RbZn13 [Fm-3c, cubic] by DFT (r2SCAN) -> real dielectric function ε1(633 nm) -15, Im(ε) at 633 nm 34
FeRh2Si [P4/mmm, tetragonal] by DFT (r2SCAN) -> real dielectric function ε1(633 nm) 0.48, Im(ε) at 633 nm 19
Sc10Sn4N3 [I4/mmm] by DFT (r2SCAN) -> real dielectric function ε1(633 nm) 3.9, Im(ε) at 633 nm 13
CoGaRuTi [F-43m, cubic] by DFT (r2SCAN) -> real dielectric function ε1(633 nm) 9.2, Im(ε) at 633 nm 26
CaPdZn [Pnma] by DFT (r2SCAN) -> real dielectric function ε1(633 nm) -10, Im(ε) at 633 nm 19
CaIn5Ru [P4/mmm, tetragonal] by DFT (r2SCAN) -> real dielectric function ε1(633 nm) -4.2, Im(ε) at 633 nm 26
Ag3Ga5 [Imm2, orthorhombic] by DFT (r2SCAN) -> real dielectric function ε1(633 nm) -32, Im(ε) at 633 nm 23
CaIrZn11 [C2/m, monoclinic] by DFT (r2SCAN) -> real dielectric function ε1(633 nm) -12, Im(ε) at 633 nm 20